When Nb₃Si(PO₄)₆ in R3, No. 146 is calculated with r2SCAN meta-GGA, the density is 3.17 g/cm³.
When Y2Pt4AlSn3 in P-4m2 is calculated with r2SCAN meta-GGA, the density is 10.7 g/cm³.
When La₂MgNi₄Sb₃ in P4̄m2, No. 115 is calculated with r2SCAN meta-GGA, the density is 7.56 g/cm³.
We ran r2SCAN+rVV10 on InAsS₃ in Cmc2₁, No. 36 (remark: elastically unstable) and found that its density is 4.36 g/cm³.
When SrYAuTe₂Se in Cmcm, No. 63 is calculated with r2SCAN+rVV10, the density is 6.96 g/cm³.
When AuRuF₆ in C2/m, No. 12 is calculated with r2SCAN+rVV10, the density is 6.37 g/cm³.
When SrYAgSeS₂ in Cmcm, No. 63 is calculated with r2SCAN meta-GGA (remark: elastically unstable), the density is 4.85 g/cm³.
We ran r2SCAN meta-GGA on Bi₂SiO₅ in Pnma, No. 62 and found that its density is 7.59 g/cm³.
When SrFe4P12 in Im-3 is calculated with r2SCAN meta-GGA, the density is 4.74 g/cm³.
We ran r2SCAN+rVV10 on Ca₄AlN in Cmcm, No. 63 (remark: elastically unstable) and found that its density is 2.15 g/cm³.
When BaSrCrO₄ in P2₁/m, No. 11 is calculated with r2SCAN+U, the density is 4.77 g/cm³.
We ran r2SCAN meta-GGA on CaMoON2 in P1 and found that its density is 4.86 g/cm³.
When AgBi₂F₁₁ in Ibam, No. 72 is calculated with r2SCAN meta-GGA, the density is 5.56 g/cm³.
We ran r2SCAN meta-GGA on LaSi₃ in Cmcm, No. 63 and found that its density is 4.31 g/cm³.
When MgTi₃Rh₄ in R3̄m, No. 166 is calculated with r2SCAN meta-GGA (remark: elastically unstable), the density is 8.17 g/cm³.
When ZnSiO3 in Ibam is calculated with r2SCAN meta-GGA (remark: elastically unstable), the density is 3.80 g/cm³. Measurements on ZnSiO3 (amorphous) find a density of 3.86 g/cm³ (glass).